TiAu<sub>2</sub>Zn<sub>6</sub> [C2/m, monoclinic]
functional: r²SCAN
interband ε<sub>2</sub> at 0.5 eV: 44
interband ε<sub>2</sub> at 0.75 eV: 56
interband ε<sub>2</sub> at 1 eV: 57
interband ε<sub>2</sub> at 1.25 eV: 36
interband ε<sub>2</sub> at 1.5 eV: 29
interband ε<sub>2</sub> at 2 eV: 29